compound; case; theory; remark; result
amorphous SiO2 surface bearing 4.1 OH groups per nm²; "reaction C4H10O3P* + H2 → BuPO3H2 + H* at a full inhibitor layer of butylphosphonic acid (bound by BuPO3H2 + OH* → PC4H10O3* + H2O; 3.4 per nm²), 1.45 nm² cell, gas at 10 Pa"; transition-state theory on rev-vdW-DF2//r2SCAN+rVV10; "r2SCAN+rVV10 missed its lab check on layers' densities and losses; one patch of a glass that a learned potential made; the loss may only thin the layer; the slab has a lower form"; "log10 of the net rate per site in s⁻¹ at 150 °C, for this reaction in the absence of competing ones -15.8; log10 of the net rate per site in s⁻¹ at 250 °C, for this reaction in the absence of competing ones -12.6; log10 of the net rate per site in s⁻¹ at 350 °C, for this reaction in the absence of competing ones -10.4; log10 of the net rate per site in s⁻¹ at 450 °C, for this reaction in the absence of competing ones -8.9"
bare W(110) surface; "reaction [C5H14NSi]* + SiH2I2 → I* + [C5H14NSi]SiH2I* at a full inhibitor layer of (dimethylamino)trimethylsilane (bound by SiMe3(NMe2) → SiC5H14N* + ½ H2; 2.0 per nm²), 1.48 nm² cell, gas at 10 Pa"; transition-state theory on optB88-vdW//r2SCAN+rVV10; "not checked against measurements; a product has no bond to the surface, and might desorb; other bonds change too; with estimated vibrations"; "log10 of the net rate per site in s⁻¹ at 250 °C, for this reaction in the absence of competing ones -3.0; log10 of the net rate per site in s⁻¹ at 400 °C, for this reaction in the absence of competing ones -2.4; log10 of the net rate per site in s⁻¹ at 550 °C, for this reaction in the absence of competing ones -2.3"
amorphous Al2O3 with 7.2 OH per nm²; "reaction [CH3S]* + Mo(CO)6 → [CH3S]Mo(CO)5* + CO at a full inhibitor layer of methanethiol (bound by MeSH + OH* → CH3S* + H2O; 4.5 per nm²), less one molecule per cell,, 1.11 nm² cell, gas at 10 Pa"; transition-state theory on HSE06-D3(BJ)//r2SCAN+rVV10; "not checked against measurements; an unconfirmed saddle; one patch of a glass that a learned potential made; the slab has a lower form; with estimated vibrations"; "log10 of the net rate per site in s⁻¹ at 150 °C, for this reaction in the absence of competing ones -3.9; log10 of the net rate per site in s⁻¹ at 250 °C, for this reaction in the absence of competing ones -3.2; log10 of the net rate per site in s⁻¹ at 350 °C, for this reaction in the absence of competing ones -2.7"
bare Cu(111); "reaction [C5H7O2]* + HfCp2Cl2 → Cl* + [C5H7O2]Hf(C5H5)2Cl* (HfCp2Cl2 = dichlorobis(cyclopentadienyl)hafnium) at a full inhibitor layer of acetylacetone (enol) (bound by Hacac → C5H7O2* + ½ H2; 2.7 per nm²), 1.48 nm² cell, gas at 10 Pa"; transition-state theory on optB88-vdW//r2SCAN+rVV10; "not checked against measurements; a higher saddle may lie on the way; a product has no bond to the surface, and might desorb; an unconfirmed saddle; the product can fall back, so it assumes a further step that takes 1 s; with estimated vibrations"; "log10 of the net rate per site in s⁻¹ at 150 °C, for this reaction in the absence of competing ones -0.4; log10 of the net rate per site in s⁻¹ at 250 °C, for this reaction in the absence of competing ones -0.6; log10 of the net rate per site in s⁻¹ at 350 °C, for this reaction in the absence of competing ones -1.3"